| Compound | System | Theory | Remark | Result |
|---|---|---|---|---|
| SiHF(a) → SiF(a) + H(a) on the W(110) facet | - | RPBE//rev-vdW-DF2 | - | activation barrier from the adsorbed reactant 0.03 eV |
| SiHF$_2$* → SiF$_2$* + H* on the Si-terminated tetragonal WSi$_2$(112) surface | - | rev-vdW-DF2 | this method missed its lab check | activation barrier from the adsorbed reactant 0.61 eV |
| the reaction CH3CH(CH3)OH* → CH3CH(CH2)OH* + H* on Cu(111) | - | RPBE//rev-vdW-DF2 | the reactant is unbound in this method, so this means little | activation barrier from the adsorbed reactant 1.76 eV |
| elementary step Ta(CH$_3$O)$_2$(NH)* → Ta(CH$_3$OH)(CH$_3$O)N* on the N termination of ε-TaN(10$\bar{1}$1) | - | rev-vdW-DF2 | this method missed its lab check | activation barrier from the adsorbed reactant 1.78 eV |
| the reaction Al(N(CH3)2)2Cl* → Al(N(CH3)2)2* + Cl* on Al-terminated Al3Ti(110) | - | rev-vdW-DF2 | this method missed its lab check | activation barrier from the adsorbed reactant 0.40 eV; energy of the transition state relative to the gas-phase reactant -2.42 eV |
| reaction Mo((CH3)3CN)2(N(CH3)2)2* → Mo(CH3C(CH2)(CH3)N)((CH3)3CN)(N(CH3)2)2* + H* on Mo/N-terminated β-Mo2N(001) | - | r²SCAN+rVV10//rev-vdW-DF2 | the same calculation in rev-vdW-DF2 missed its lab check; the program warned about an electronic state | activation barrier from the adsorbed reactant 0.77 eV; energy of the transition state relative to the gas-phase reactant -5.46 eV |
| the reaction CH3C(CH2)(CH3)N* → CH3C(CH3)N* + CH2* on Mo(321) | - | r²SCAN+rVV10//rev-vdW-DF2 | the same calculation in rev-vdW-DF2 missed its lab check | activation barrier from the adsorbed reactant 0.80 eV |
| CCHCHCCHC(a) → CCHCHC(a) + CHC(a) on iodine-precovered rhodium (111) at 3.0 I nm⁻² | slab area 1.01 × 10⁻¹⁴ cm² per cell | r²SCAN+rVV10//rev-vdW-DF2 | the same calculation in rev-vdW-DF2 missed its lab check on clean surfaces' barriers; the slab's lower magnetic state isn't used | activation barrier from the adsorbed reactant 1.53 eV; reverse activation barrier from the separately adsorbed products 1.62 eV; energy of the transition state less that on the clean surface, both relative to the gas 0.69 eV |
| breakdown of Al(C$_2$H$_5$)$_2$Cl already adsorbed on Al/Ni-terminated NiAl(110) into Al(C$_2$H$_5$)Cl* and C$_2$H$_5$* | - | rev-vdW-DF2 | this method missed its lab check | activation barrier from the adsorbed reactant 0.25 eV; energy of the transition state relative to the gas-phase reactant -1.09 eV |
| CH$_2$CO(a) → CH$_2$C(a) + O(a) on the Co(0001) facet | - | RPBE//rev-vdW-DF2 | - | activation barrier from the adsorbed reactant 0.92 eV; energy of the transition state relative to the gas-phase reactant 0.55 eV |
| CH$_3$* → CH$_2$* + H* on Si-terminated HfSi(210) (b < c < a) | - | optB88-vdW//rev-vdW-DF2 | the same calculation in rev-vdW-DF2 missed its lab check | activation barrier from the adsorbed reactant 0.85 eV |
| reaction CH$_2$CH* → CH$_2$* + CH* on Al-terminated γ-TiAl(110) | - | RPBE//rev-vdW-DF2 | - | activation barrier from the adsorbed reactant 0.98 eV |